Simulation summary

## Cs3Pu2O7 (I4/mmm)
DFT-r2SCAN results
DOS(E$_{F}$) (with SOC): 0.26 per eV per atom

## MgPd$_{5}$Au$_{6}$ (Immm, #71)
DFT-r2SCAN results
DOS(E$_{F}$) (with SOC): 0.31 per eV per atom

## YNiHf$_{2}$N$_{4}$ (Cmcm, #63)
DFT-r2SCAN results
DOS(E$_{F}$) (with SOC): 0.21 per eV per atom
atomization energy per atom with SOC: 6.52 eV atom⁻¹

## LaMg2InSn (Cmcm)
DFT-r2SCAN results
DOS(E$_{F}$) (with SOC): 0.34 per eV per atom

## La$_{5}$Pd$_{2}$Au (I4/mcm, #140)
DFT-r2SCAN results
DOS(E$_{F}$) (with SOC): 0.91 per eV per atom

## HfZrTiPd$_{4}$As$_{4}$ (Pm, #6)
DFT-r2SCAN results
DOS(E$_{F}$) (with SOC): 0.10 per eV per atom

## RhPoAt (C2/m, #12)
r2SCAN+rVV10 results
DOS(E$_{F}$) (with SOC): 0.28 per eV per atom

## Ca2TiPt3Ge4 (P-4m2)
DFT-r2SCAN results
DOS(E$_{F}$) (with SOC): 0.40 per eV per atom

## TaMnRuRh (F$\bar{4}$3m, #216)
DFT-r2SCAN results
DOS(E$_{F}$) (with SOC): 0.17 per eV per atom
atomization energy per atom with SOC: 6.05 eV atom⁻¹

## MnCu$_{4}$Sn (F$\bar{4}$3m, #216)
DFT-r2SCAN results
DOS(E$_{F}$) (with SOC): 0.15 per eV per atom

## YbHgO2 (R-3m)
DFT-r2SCAN results
DOS(E$_{F}$) (with SOC): 0.41 per eV per atom

## Ti$_{12}$AuSn$_{3}$ (Pmmm, #47)
DFT-r2SCAN results
DOS(E$_{F}$) (with SOC): 0.84 per eV per atom

## RbEuHgSe$_{3}$ (Cmcm, #63)
r2SCAN+rVV10 results
DOS(E$_{F}$) (with SOC): 0.51 per eV per atom

## WFeRhPt (I$\bar{4}$m2, #119)
DFT-r2SCAN results
DOS(E$_{F}$) (with SOC): 0.42 per eV per atom
atomization energy per atom with SOC: 5.88 eV atom⁻¹

## Sr$_{3}$Ir$_{2}$Ga$_{3}$ (Cmcm, #63)
DFT-r2SCAN results
DOS(E$_{F}$) (with SOC): 0.63 per eV per atom

## MgMn$_{6}$Sn$_{6}$ (P6/mmm, #191)
DFT-r2SCAN results
DOS(E$_{F}$) (with SOC): 0.41 per eV per atom